Simulation summary

Within DFT (PBEsol), the (11-20) surface of Cr2GaC in R-3m (7.1 Å film) is found to have a net magnetic moment μ of 0.61 Bohr magnetons per atom. Within DFT (r2SCAN), a neutral Te-site vacancy (next to 6 Ba) in trigonal Ba$_2$SnTe$_3$ in No. 164 (24 atoms per supercell) is found to have a calculated largest energy gap near the Fermi level of 1.458 eV and a calculated E$_{gap}$ (HOMO-LUMO) of 0.000 eV. Ni substituting for Ti (15-fold site) in hexagonal Ti$_5$Si$_3$ in No. 193 (on 1 of 20 sublattice sites) was studied in PET-OMat-S (machine-learned potential), where its substitution energy E$_{sub}$ equals 1.22 eV. Within AM05, a neutral Ni-site vacancy in trigonal Ni$_2$ZnAl$_2$ in No. 164 (relative to the pure elements, supercell of 30 atoms) (remark: doubtful: it includes the strain energy of another functional's geometry) is found to have a formation enthalpy of 1.76 eV. W substituting for Ti in cubic Ti$_6$PdSn in No. 200 (on 1 of 24 sublattice sites) was studied in SG4, where its electronic DOS in a window of about ±0.4 eV centered on the Fermi energy equals 1.173 states/eV per atom. Within DFT (r2SCAN), Zn substituting for Hg in trigonal CsRbCdHgSb$_2$ in No. 156 (on 1 of 4 sublattice sites) is found to have an a of 4.834 Å, a unit-cell edge length c of 11.46 Å, an average nearest-neighbor distance at the 3-coordinate dopant site of 2.679 Å and a volume change per atom of -1.112 %. tetragonal CrBr$_2$(001) surface in No. 136 (9.4 Å thick layer) was studied in HISS, where its largest local spin magnetic moment μ$_{spin}$ equals 3.793 Bohr magnetons. Within WC, rhombohedral Ga$_5$PAs$_3$Sb(11$\bar{2}$0) surface in No. 160 (8.1 Å thick layer) (remark: doubtful: it includes the strain energy of another functional's geometry) is found to have a surface energy of 0.62 J/m2. orthorhombic NbRhNi(100) surface in No. 38 (13.5 Å thick layer) was studied in DFT (LDA), where its calculated electronic band gap equals 0.00 eV. Within HSEsol, triclinic PdSi$_7$O$_{16}$ in No. 1 (well-separated dopants) (remark: doubtful: it includes the strain energy of another functional's geometry) is found to have an E(pair) − E(isolated defects) of -0.281 eV. The (100) surface of VMo4 in C2/m (18.9 Å film) was studied in WC, where its calculated electronic band gap equals 0.00 eV. Within DFT (r2SCAN), trigonal Ta$_2$Nb$_2$Cr$_3$ in No. 156 is found to have a V/N of 15.4 A^3/atom. cubic K$_3$CrH$_6$ in No. 225 was studied in BLYP, where its net magnetic moment μ equals 0.30 Bohr magnetons per atom. A neutral Mo-on-Zr antisite (site 2 of 2) in Zr3Nb2MoN6 in P-6m2 (48-atom cell) was studied in hybrid DFT (HSE06), where its electronic DOS in a window of about ±0.4 eV centered on the Fermi energy equals 0.307 states/eV per atom. Hg substituting for Ga in MAX-phase Nb$_2$GaC (on 1 of 8 sublattice sites) was studied in DFT (PBEsol), where its electronic DOS in a window of about ±0.4 eV centered on the Fermi energy equals 0.402 states/eV per atom. Within DFT (r2SCAN), tetragonal TiNiAg(110) surface in No. 107 (13.4 Å thick layer) is found to have a surface energy of 1.72 J/m2. Within DFT (r2SCAN), CuAl2-type Ta$_2$Ni in No. 140 is found to have an electronic DOS in a window of about ±0.4 eV centered on the Fermi energy of 0.833 states/eV per atom, a G$_{VRH}$ of 98.97 GPa, an E$_{VRH}$ of 259.9 GPa, an elastic stiffness c11 of 358.3 GPa, an elastic stiffness c12 of 197.8 GPa and an elastic stiffness c13 of 140.1 GPa. orthorhombic SrMgAu(001) surface in No. 62 (4.5 Å thick layer) was studied in DFT (r2SCAN), where its electronic DOS in a window of about ±0.2 eV centered on the Fermi energy equals 0.572 states/eV per atom. In substituting for Ge (site 1 of 2) in monoclinic SnGe$_2$Si$_3$N$_8$ in No. 6 (on 1 of 4 sublattice sites) was studied in hybrid DFT (HSE06), where its calculated largest energy gap near the Fermi level equals 2.368 eV, its calculated E$_{gap}$ (HOMO-LUMO) equals 0.526 eV, its net spin magnetisation per cell equals 1 Bohr magnetons and its largest local spin magnetic moment μ$_{spin}$ equals 0.481 Bohr magnetons. The neutral H interstitial in trigonal CaPdSeO$_6$ in No. 149 (relative to the pure elements, supercell of 27 atoms) was studied in r²SCAN+D3(BJ), where its formation enthalpy equals -0.23 eV. A slab model of the (100) surface of CaCo$_2$P$_2$ (film thickness ~8 Å, plane indexed on the ordered lattice, Mg replacing the outermost Ca atoms) was studied in PBEsol+DMFT, where its maximum dynamically screened moment of a d shell in the paramagnetic state equals 0.356 Bohr magnetons, its largest instantaneous d-electron local moment equals 1.423 Bohr magnetons and its mass enhancement factor equals 1.442. trigonal Fe$_4$Ir$_7$Ni in No. 164 was studied in DFT (LDA), where its electronic DOS in a window of about ±0.4 eV centered on the Fermi energy equals 1.385 states/eV per atom, its largest local spin magnetic moment μ$_{spin}$ equals 0.000 Bohr magnetons and its spin polarization around the Fermi energy equals 7.60 %. Within optB86b-vdW, Ru substituting for Ti in L12 TiRh$_3$ (on 1 of 8 sublattice sites) is found to have an electronic DOS in a window of about ±0.4 eV centered on the Fermi energy of 0.849 states/eV per atom. F substituting for O in hexagonal BaAuO$_2$ in No. 194 (on 1 of 16 sublattice sites) was studied in DFT (PBEsol), where its substitution energy E$_{sub}$ equals -2.10 eV. trigonal HgZn$_3$S$_3$Te in No. 156 was studied in r²SCAN+SOC, where its calculated electronic band gap equals 0.00 eV. rhombohedral ScZrPSe in No. 160 was studied in hybrid DFT (HSE06), where its calculated electronic band gap equals 0.00 eV. CsK2I3 in I4/mmm was studied in hybrid DFT (HSE06), where its V/N equals 51.0 A^3/atom. trigonal PbB$_2$O$_3$F$_2$ in No. 157 was studied in DFT (LDA), where its harmonic mean of the directional hole effective masses equals 1.701 m_e. hexagonal Y$_2$ScGa$_6$(10$\bar{1}$0) surface in No. 191 (6.3 Å thick layer) was studied in DFT (r2SCAN), where its workfunction equals 4.36 eV. Within DFT (r2SCAN), wolframite InTaO$_4$ in No. 13 is found to have a calculated electronic band gap of 4.21 eV. Within SOGGA, tetragonal U$_2$Pd$_2$In(100) surface in No. 127 (3.7 Å thick layer) is found to have a net magnetic moment μ of 0.99 Bohr magnetons per atom. tetragonal Ta$_5$W$_4$Al(110) surface in No. 123 (4.6 Å thick layer) was studied in DFT (r2SCAN), where its surface energy equals 2.82 J/m2.